DFT results

[r2SCAN meta-GGA] H diffusion in bulk bcc W (remark: this method missed its lab check): migration barrier of the interstitial H = 0.22 eV